| Formula | Space group | System | Functional | Remark | Result |
|---|---|---|---|---|---|
| HfRuSb | F-43m | - | HSE06 hybrid DFT | doubtful: it includes the strain energy of another functional's geometry | formation energy from the elements -0.68 eV atom⁻¹ |
| Cs₂TlCl₅ | I4mm | neutral Tl monovacancy (VTl), cell size N_atoms = 32 | BEEF-vdW | - | net spin magnetic moment per cell 1.001 Bohr magnetons; largest atomic spin magnetic moment 0.270 Bohr magnetons |
| Mg2SnZnO4 | Pmm2 | Al substituting for Zn, 1 in 4 | mBEEF | - | theoretical max. energy gap near E_F 0.863 eV; theoretical electronic gap between occupied and empty levels 0.000 eV |
| TaNbWAl₉ | Fmm2 | neutral antisite Ta on the Al sublattice (TaAl) (next to 8 Al, 1 Nb, 1 Ta and 2 W), cell size N_atoms = 36 | rMS-RPBEl | - | density of electronic states g(E) within roughly 0.4 eV on either side of the Fermi level 0.285 states/eV per atom |
| HfVS₂Se₂ | - | substitutional In on the vanadium site (In_V) in a sheet, 1 out of 6 | PBEsol+DMFT | - | largest lasting magnetic moment of any d shell in the paramagnetic regime 1.306 Bohr magnetons; largest equal-time local magnetic moment of any d shell 2.094 Bohr magnetons |
| Ga₂S₂Te | I4₁md | substitutional Co on the Ga site (CoGa), 1 out of 16 | GW (G₀W₀@r2SCAN) | doubtful: the run may have ended in a false, metastable or unconverged electronic or spin state | theoretical max. energy gap near E_F 1.544 eV |
| Ti₄BiN₂S(112̄0) surface | P6̄m2 | film 8.0 angstroms in thickness | HSE12 | - | theoretical band gap 0.00 eV |
| GaAl₃N₃As | Pm | - | r2SCAN meta-GGA | - | volume 13.1 Å^3/atom |
| BaCaZnIn | F4̄3m | - | r2SCAN+D3(BJ) | - | density of electronic states g(E) within roughly 0.4 eV on either side of the Fermi level 0.689 states/eV per atom |
| ZnNbF₆ | P312 | neutral H at an interstitial site (Hᵢ), cell size N_atoms = 24 | r2SCAN+D3(BJ) | - | density of electronic states g(E) within roughly 0.4 eV on either side of the Fermi level 0.745 states/eV per atom |
| Ta₃Nb₄N₇ | I4/mmm | substitutional B on the N site (BN) (site 4 of 4), 14.3% B doping | optB88-vdW | - | density of electronic states g(E) within roughly 0.4 eV on either side of the Fermi level 0.398 states/eV per atom |
| Ti₅Pd | P2/m | - | DFT (PBEsol) | - | density of electronic states g(E) within roughly 0.4 eV on either side of the Fermi level 1.448 states/eV per atom; modulus of rigidity (Hill average) 35.76 GPa; E_Hill 98.47 GPa; VRH Poisson's ratio 0.377; polycrystalline longitudinal elastic wave velocity v_l 5.492 km/s; transverse acoustic velocity v_T in polycrystalline form 2.442 km/s |
| Mg₃Rh₂PdIn₃ | P6̄2m | neutral antisite Mg on the In sublattice (MgIn), 27-atom cell, μ_i = μ_i(pure element) | SCAN+rVV10 | doubtful: it includes the strain energy of another functional's geometry | formation energy E_f -0.01 eV |
| HfSSe | P1̄ | substitutional Cl on the S site (ClS), 1 out of 12 | HSE06+D3(BJ) | doubtful: it includes the strain energy of another functional's geometry | energy of substitution 0.23 eV |
| LiH₃SO | C2/m | - | SG4 | - | electron band mass 0.52 m_0 |
| SrH₂PbO₂Br₂(010) surface | Cm | film 10.1 angstroms in thickness | sX-LDA | - | IP 6.23 eV |
| VSbO₅ | C2/c | substitutional Bi on the Sb site (Bi_Sb), 1 out of 4 | DFT (PBEsol) | - | energy of substitution 2.27 eV |
| Ta₄CN | C2/m | - | r2SCAN meta-GGA | - | lattice parameter a 11.16 Å; lattice constant b 3.098 Å; cell parameter along the c axis 5.369 Å |
| IrGe(100) surface | Pnma | film 8.3 angstroms in thickness | SOGGA | - | density of electronic states g(E) within roughly 0.2 eV on either side of the Fermi level 0.703 states/eV per atom |
| MgCdO2 | Pmmn | (010) surface, 6.7 Å film | r2SCAN meta-GGA | - | IP 5.15 eV |
| PH₄I | P4/nmm | atomically thin sheet, 2L | r2SCAN+D3(BJ) | - | cleaving energy 0.86 J m-2 |
| Sr₂Pd₄CuGe₃ | P4̄m2 | neutral Pd monovacancy (VPd) (site 2 of 3), cell size N_atoms = 30 | r2SCAN meta-GGA | - | mean outward relaxation of the nearest neighbours around the defect -0.095 Å; maximum host-atom displacement 0.191 Å |
| RhSn₂(101) surface | I4/mcm | film 4.2 angstroms in thickness | r2SCAN+SOC | - | E_vac − E_F 4.62 eV |
| CdNbVO₆ | Amm2 | - | SCAN | doubtful: it includes the strain energy of another functional's geometry | formation energy from the elements -2.34 eV atom⁻¹ |
| Ta2NbNi3Al6 | Cm | neutral Ni-on-Al antisite (site 1 of 6), 36-atom cell | mBEEF | - | density of electronic states g(E) within roughly 0.4 eV on either side of the Fermi level 0.639 states/eV per atom |
| B19 WIr(001) surface | - | film 9.6 angstroms in thickness | LDA (VWN) | - | density of electronic states g(E) within roughly 0.2 eV on either side of the Fermi level 0.860 states/eV per atom |
| CaY₂Au₂AgIn₃ | Imm2 | - | HSE06 hybrid DFT | - | density of electronic states g(E) within roughly 0.4 eV on either side of the Fermi level 0.364 states/eV per atom |
| MoNiAu₂ | P4mm | neutral Mo monovacancy (VMo), 32-atom cell, μ_i = μ_i(pure element) | r2SCAN meta-GGA | - | formation energy E_f 1.52 eV |
| La₂Ir₂O₇ | Fd3̄m | substitutional S on the O site (SO) (next to 4 La), 1 out of 28 | r2SCAN meta-GGA | - | energy of substitution 6.90 eV |
| WAl5 | P6322 | Y substituting for W, 1 in 8 | r2SCAN+D3(BJ)-ATM | doubtful | energy of substitution 1.62 eV |
| Pt2Pd8Sn | C2/m | - | r2SCAN+rVV10 | - | density of electronic states g(E) within roughly 0.4 eV on either side of the Fermi level 1.090 states/eV per atom |
| CuGe | P6₃/mmc | - | DFT-LDA | - | density of electronic states g(E) within roughly 0.4 eV on either side of the Fermi level 0.328 states/eV per atom |